Simulation summary

Task: estimate the r2SCAN+U result for the (130) surface of MgNiGe2O6 (space group C2/c).
Answer: specific surface energy 1.1 J m-2

Q: What does r2SCAN+rVV10 give for the (010) surface of FeSn15Te16 (space group Fmm2)?
A: The specific surface energy is 0.4 J m-2.

Task: estimate the r2SCAN meta-GGA result for the (114) surface of ScNi12Sn3 (space group P4/mmm).
Answer: specific surface energy 1.6 J m-2

Q: What does r2SCAN meta-GGA give for the (310) surface of Tl2HgSnTe4 (space group I-42m)?
A: The specific surface energy is 0.2 J m-2.

Task: estimate the r2SCAN meta-GGA result for the (110) surface of tetragonal V5Si3.
Answer: specific surface energy 2.8 J m-2

Task: estimate the r2SCAN meta-GGA result for the (010) surface of Mg2ZnO3 (space group Cmc21).
Answer: specific surface energy 1.4 J m-2

Task: estimate the r2SCAN meta-GGA result for the (100) surface of Rh5Ge3 (space group Pbam).
Answer: specific surface energy 1.6 J m-2

Task: estimate the r2SCAN meta-GGA result for the (310) surface of Nb3Mo (space group Pm-3n).
Answer: specific surface energy 2.5 J m-2

Q: What does r2SCAN+rVV10 give for the (0001) surface of CsCu3O2 (space group P-3m1) (remark: may be polar)?
A: The specific surface energy is 0.8 J m-2.

Task: estimate the r2SCAN meta-GGA result for the (110) surface of Cr2Ru (space group Fd-3m).
Answer: specific surface energy 2.8 J m-2

Q: What does r2SCAN meta-GGA give for the (110) surface of Al2SbP (space group I-42d)?
A: The specific surface energy is 0.8 J m-2.

Task: estimate the r2SCAN+rVV10 result for the (001) surface of Rb3GdBr6 (space group C2).
Answer: specific surface energy 0.1 J m-2

Q: What does r2SCAN meta-GGA give for the (11-22) surface of Hf3Ti2Sb3 (space group P63/mcm)?
A: The specific surface energy is 1.2 J m-2.

Q: What does r2SCAN+rVV10 give for the (20-1) surface of Mg2NbN3 (space group C2/c)?
A: The specific surface energy is 1.2 J m-2.

Task: estimate the r2SCAN meta-GGA result for the (110) surface of Pt3Sb (space group I4/mmm).
Answer: specific surface energy 0.5 J m-2

Task: estimate the r2SCAN meta-GGA result for the (110) surface of KSbO3-type Bi3Ru3O11.
Answer: specific surface energy 1.1 J m-2

Q: What does r2SCAN meta-GGA give for the (11-20) surface of La3MgAlS7 (space group P63)?
A: The specific surface energy is 0.8 J m-2.

Task: estimate the DFT (PBEsol) result for the (111) surface of C15 CaPt2 (space group Fd-3m).
Answer: specific surface energy 1.5 J m-2

Task: estimate the r2SCAN meta-GGA result for the (001) surface of Y2O2Te (space group I4/mmm) (remark: may be polar).
Answer: specific surface energy 1.6 J m-2

Task: estimate the r2SCAN meta-GGA result for the (101) surface of Ca2MnGe2O7 (space group P-421m).
Answer: specific surface energy 0.8 J m-2

Task: estimate the r2SCAN meta-GGA result for the (011) surface of BaZr2O5 (space group Pnma).
Answer: specific surface energy 0.9 J m-2

Task: estimate the r2SCAN+rVV10 result for the (001) surface of Ga2AlAsTe3 (space group Cm) (remark: may be polar).
Answer: specific surface energy 0.6 J m-2

Q: What does r2SCAN meta-GGA give for the (110) surface of BaGaN (space group C2/m)?
A: The specific surface energy is 0.8 J m-2.

Task: estimate the r2SCAN meta-GGA result for the (0001) surface of Ba3MgSi2O8 (space group P-3) (remark: may be polar).
Answer: specific surface energy 1.0 J m-2

Q: What does r2SCAN meta-GGA give for the (121) surface of Ca8ZrTi7O24 (space group I4/m)?
A: The specific surface energy is 1.2 J m-2.

Task: estimate the r2SCAN meta-GGA result for the (110) surface of Ag2ZnGeTe4 (space group I-4).
Answer: specific surface energy 0.4 J m-2

Q: What does r2SCAN meta-GGA give for the (100) surface of half-Heusler YNiBi (space group F-43m) (ISPIN = 1)?
A: The specific surface energy is 1.2 J m-2.

Q: What does r2SCAN meta-GGA give for the (111) surface of NbOs (space group Pm-3m)?
A: The specific surface energy is 2.2 J m-2.

Task: estimate the r2SCAN+rVV10 result for the (105) surface of LaTh2As3 (space group Immm).
Answer: specific surface energy 1.2 J m-2

Q: What does r2SCAN meta-GGA give for the (013) surface of BaCa2Al2Si2 (space group Immm)?
A: The specific surface energy is 0.8 J m-2.

Q: What does r2SCAN+rVV10 give for the (113) surface of MgAs4 (space group P41212) (remark: may be polar)?
A: The specific surface energy is 0.9 J m-2.

Task: estimate the r2SCAN+rVV10 result for the (21-30) surface of CaGa5 (space group P6/mmm).
Answer: specific surface energy 0.6 J m-2